The (100) surface plane of NiCaSb2 in No. 129 (film thickness 6.5 Å) was studied in r²SCAN, where its nearest-neighbor distance averaged over all atoms equals 2.775 Å, its separation of the film's two opposite outermost atomic planes equals 4.777 Å and its minimum distance between any two atoms equals 2.452 Å. wurtzite CdS in P63mc was studied in HSE06, where its theoretical largest gap near EF equals 2.212 eV and its theoretical ε(lowest unoccupied) − ε(highest occupied) equals 2.212 eV. Experiment gives CdS (P63mc) a band gap of 2.42 eV (wurtzite, at Γ). Within HSE06, a neutral B interstitial in Zr in Fm-3m (27-atom cell, from the pure elements) (remark: doubtful: it includes the strain energy of another functional's geometry) is found to have a formation energy E_f of -1.0 eV. The (100) surface plane of In2SrI4 in No. 12 (film thickness 12.2 Å) was studied in HSE06, where its theoretical VBM–CBM gap equals 3.1 eV. The (100) surface plane of Al3CuPt4 in No. 69 (film thickness 9.9 Å) was studied in r²SCAN, where its nearest-neighbor distance averaged over all atoms equals 2.570 Å, its separation of the film's two opposite outermost atomic planes equals 8.491 Å and its minimum distance between any two atoms equals 2.447 Å. Within PET-OMat-S (machine-learned potential), ScYK2Te8 in No. 89 is found to have a formation enthalpy of -0.9 eV atom⁻¹. Within PBEsol, the (11-20) surface plane of ordered In0.25Ga0.5Al0.25P in No. 156 (film thickness 7.8 Å) is found to have an electron affinity χ of 3.9 eV. A chromium-for-magnesium substitution in wurtzite magnesium selenide (sublattice concentration 1/24) was studied in PBEsol+DMFT, where its maximum PM-phase persistent d-shell moment equals 3.940 Bohr magnetons and its maximum equal-time d-shell moment equals 3.995 Bohr magnetons. GaPdU in No. 189 was studied in PBEsol, where its unit cell dimension a equals 6.763 Å, its lattice constant c equals 4.193 Å, its theoretical density equals 12.42 g/cm3, its nearest-neighbor distance averaged over all atoms equals 2.727 Å and its minimum distance between any two atoms equals 2.640 Å. NiCo7Ru4 in No. 156 was studied in optB86b-vdW (remark: doubtful: it includes the strain energy of another functional's geometry), where its formation enthalpy equals 0.1 eV atom⁻¹. Within PET-MAD-S 1.6 (machine-learned potential), the (10-10) surface plane of Sn3Pd2PtY3 in No. 189 (film thickness 19.3 Å) is found to have a surface energy of 1.3 J/m2. Within r²SCAN, the (010) surface plane of ordered In0.6Ga0.4Te in No. 12 (film thickness 8.5 Å) is found to have a nearest-neighbor distance averaged over all atoms of 2.836 Å, a separation of the film's two opposite outermost atomic planes of 7.082 Å and a minimum distance between any two atoms of 2.668 Å. A neutral indium-on-arsenic antisite (site 3 of 6) in ordered InP0.125As0.75Sb0.125 in No. 8 (32-site supercell, all Δμ = 0 relative to the elemental phases) was studied in PBEsol (remark: doubtful), where its formation energy E_f equals 1.7 eV. PtNbS4 in No. 164 was studied in PBEsol+DMFT, where its maximum PM-phase persistent d-shell moment equals 0.198 Bohr magnetons and its maximum equal-time d-shell moment equals 1.682 Bohr magnetons. Within PBEsol, a neutral gallium-site vacancy in AlGaNiRu in No. 47 (periodic cell with 32 atoms) is found to have a N(E) within ~0.4 eV of EF of 0.276 states/eV per atom. Within r²SCAN, Ni2RuSc5 in No. 140 is found to have a N(E) within ~0.4 eV of EF of 0.825 states/eV per atom.